PdAuF5 [C2/c]; HSE06; calculated band gap: 1.68 eV
Pt2VSe6 [P21/m]; HSE06; calculated band gap: 0.00 eV